compound	case	theory	remark	result
reaction SiCl2OH* → SiCl2* + OH* on Ru/Si-terminated CsCl-type RuSi(110)	-	harmonic transition-state theory on r²SCAN+rVV10//rev-vdW-DF2	the same calculation in rev-vdW-DF2 missed its lab check on barriers	log10 of the forward rate constant in s⁻¹ at 200 °C 0.6; log10 of the forward rate constant in s⁻¹ at 300 °C 2.7; log10 of the forward rate constant in s⁻¹ at 400 °C 4.2; log10 of the backward rate constant in site⁻¹ s⁻¹ at 300 °C and unit coverages 10.2
conversion of adsorbed Mo(CH3)F5 and adsorbed hydrogen into adsorbed MoF5 and adsorbed CH4 on Mo(111)	-	harmonic transition-state theory on rev-vdW-DF2	this method missed its lab check on barriers; a much lower path may exist; further bonds break past the saddle	log10(kf/s⁻¹) at 200 °C, per site at unit coverages 0.2; log10(kf/s⁻¹) at 300 °C, per site at unit coverages 2.4; log10(kf/s⁻¹) at 400 °C, per site at unit coverages 3.9; log10 of the backward rate constant in site⁻¹ s⁻¹ at 300 °C and unit coverages -4.6
BBB* → B2* + B* on Ru(10-15)	-	harmonic transition-state theory on rev-vdW-DF2	this method missed its lab check on barriers	log10 of the forward rate constant in s⁻¹ at 200 °C 5.9; log10 of the forward rate constant in s⁻¹ at 300 °C 7.0; log10 of the forward rate constant in s⁻¹ at 400 °C 7.9; log10 of the backward rate constant in site⁻¹ s⁻¹ at 300 °C and unit coverages 8.6
PtCl2(CO)2* + SiCl3* → PtCl(CO)2* + SiCl4* on the Si-terminated PtSi(011) surface (b < a < c)	-	harmonic transition-state theory on rev-vdW-DF2	this method missed its lab check on barriers; a pose with a barely broken bond is lower; further bonds break past the saddle	log10(kf/s⁻¹) at 200 °C, per site at unit coverages 7.6; log10(kf/s⁻¹) at 300 °C, per site at unit coverages 8.4; log10(kf/s⁻¹) at 400 °C, per site at unit coverages 9.0
reaction Mo(NH2)Cp2* → Mo(NH2)(Cp)* + (Cp)* on Mo/N-terminated β-Mo2N(001)	-	harmonic transition-state theory on rev-vdW-DF2	this method missed its lab check on barriers	log10 of the forward rate constant in s⁻¹ at 200 °C 5.4; log10 of the forward rate constant in s⁻¹ at 300 °C 6.7; log10 of the forward rate constant in s⁻¹ at 400 °C 7.6; log10 of the backward rate constant in site⁻¹ s⁻¹ at 300 °C and unit coverages -0.4
surface dissociation AlH2(N(CH3)3)* → AlH2* + N(CH3)3* on IrAl(110) with Al/Ir termination	-	harmonic transition-state theory on r²SCAN+rVV10//rev-vdW-DF2	the same calculation in rev-vdW-DF2 missed its lab check on barriers; a bond is so stretched that an adsorbate may be little more than its pieces; only an estimate, as no saddle converged	log10 of the forward rate constant in s⁻¹ at 200 °C 4.0; log10 of the forward rate constant in s⁻¹ at 300 °C 5.7; log10 of the forward rate constant in s⁻¹ at 400 °C 7.0; log10 of the backward rate constant in site⁻¹ s⁻¹ at 300 °C and unit coverages 7.3
the reaction hfac* → CF3C(O)CC(CF3)O* + H* on Ir(211)	hfac: hexafluoroacetylacetonate	harmonic transition-state theory on rev-vdW-DF2	this method missed its lab check on barriers	log10 of the forward rate constant in s⁻¹ at 200 °C 5.7; log10 of the forward rate constant in s⁻¹ at 300 °C 7.0; log10 of the forward rate constant in s⁻¹ at 400 °C 7.9; log10 of the backward rate constant in site⁻¹ s⁻¹ at 300 °C and unit coverages 3.8
CH2CHCH2* → CH2CHCH* + H* on Ni/Si-terminated NiSi(111)	-	harmonic transition-state theory on rev-vdW-DF2	this method missed its lab check on barriers; the barrier may be too low, as DFT didn't follow the whole path	log10 of the forward rate constant in s⁻¹ at 200 °C 1.2; log10 of the forward rate constant in s⁻¹ at 300 °C 3.3; log10 of the forward rate constant in s⁻¹ at 400 °C 4.8; log10 of the backward rate constant in site⁻¹ s⁻¹ at 300 °C and unit coverages 5.2
c-[CCCH2CHCHCHCHCH]* → CH2CHCHCHCHCHCC* on Cu(111)	-	harmonic transition-state theory on r²SCAN+rVV10//rev-vdW-DF2	the same calculation in rev-vdW-DF2 missed its lab check on barriers	log10 of the forward rate constant in s⁻¹ at 200 °C 3.8; log10 of the forward rate constant in s⁻¹ at 300 °C 5.6; log10 of the forward rate constant in s⁻¹ at 400 °C 6.9; base-10 logarithm of the reverse reaction rate constant in s⁻¹ at 300 °C 5.4
SiHF2* → SiF2* + H* on Rh(211)	-	harmonic transition-state theory on rev-vdW-DF2	this method missed its lab check on barriers; the saddle is mainly another motion than the bond's breaking	log10 of the forward rate constant in s⁻¹ at 200 °C 12.0; log10 of the forward rate constant in s⁻¹ at 300 °C 12.0; log10 of the forward rate constant in s⁻¹ at 400 °C 12.0; log10 of the backward rate constant in site⁻¹ s⁻¹ at 300 °C and unit coverages 0.8
reaction Ta(N(CH3)2)3(NH2)* → Ta(HN(CH3)2)(N(CH3)2)2(NH)* on N-terminated ε-TaN(10-11)	-	harmonic transition-state theory on optB88-vdW//rev-vdW-DF2	the same calculation in rev-vdW-DF2 missed its lab check on barriers	log10 of the forward rate constant in s⁻¹ at 200 °C -4.5; log10 of the forward rate constant in s⁻¹ at 300 °C -1.2; log10 of the forward rate constant in s⁻¹ at 400 °C 1.1; base-10 logarithm of the reverse reaction rate constant in s⁻¹ at 300 °C -4.0
reaction Mo((CH3)3CN)2(N(CH3)2)2* → Mo((CH3)3CN)2(CH3NCH2)(N(CH3)2)* + H* on Si-terminated hexagonal MoSi2(10-11)	-	harmonic transition-state theory on r²SCAN+rVV10//rev-vdW-DF2	the same calculation in rev-vdW-DF2 missed its lab check on barriers; further bonds break past the saddle	log10 of the forward rate constant in s⁻¹ at 200 °C 2.2; log10 of the forward rate constant in s⁻¹ at 300 °C 4.2; log10 of the forward rate constant in s⁻¹ at 400 °C 5.5; log10 of the backward rate constant in site⁻¹ s⁻¹ at 300 °C and unit coverages -2.7; log10 of the reactive sticking coefficient at 300 °C 0.0